1. FeCo (P4/nmm, no. 129): PBE density of electronic states g(E) within roughly 0.2 eV on either side of the Fermi level 0.770 states/eV per atom, average band velocity magnitude at EF 3.849 10⁵ m/s, spin polarization near the Fermi level -22.54 %, maximum site-projected spin moment 2.386 Bohr magnetons; vs experimental value: FeCo (Pm-3m): ordered moment = 2.9 μB (for Fe, ordered alloy, neutron diffraction and magnetometer)
2. Cu2AgSn (Fm-3m): LDA density of electronic states g(E) within roughly 0.2 eV on either side of the Fermi level 0.208 states/eV per atom, average band velocity magnitude at EF 12.67 10⁵ m/s
3. Ga2Fe6C (P4/mmm, no. 123): LDA (VWN) density of electronic states g(E) within roughly 0.2 eV on either side of the Fermi level 0.873 states/eV per atom, spin polarization near the Fermi level -51.45 %, maximum site-projected spin moment 2.107 Bohr magnetons
4. SrMnPb2 (P4/nmm): PBE density of electronic states g(E) within roughly 0.2 eV on either side of the Fermi level 0.705 states/eV per atom, maximum site-projected spin moment 3.467 Bohr magnetons
5. AuScGe (P63mc, no. 186): PBEsol (remark: doubtful) density of electronic states g(E) within roughly 0.2 eV on either side of the Fermi level 0.182 states/eV per atom
6. RuSnBa2O6 (Fm-3m, no. 225): PBEsol density of electronic states g(E) within roughly 0.2 eV on either side of the Fermi level 0.474 states/eV per atom, spin polarization near the Fermi level -86.44 %, maximum site-projected spin moment 1.472 Bohr magnetons
7. GaAuS2 (P4/nmm, no. 129), constrained to the AuGaSe2 lattice: PBE+D3(BJ) (remark: doubtful) density of electronic states g(E) within roughly 0.2 eV on either side of the Fermi level 0.273 states/eV per atom
8. TaTiSi4 (F222, no. 22), biaxially strained by -2% in the (010) plane: r2SCAN density of electronic states g(E) within roughly 0.2 eV on either side of the Fermi level 0.242 states/eV per atom, mean biaxial stress (tension positive) -11.23 GPa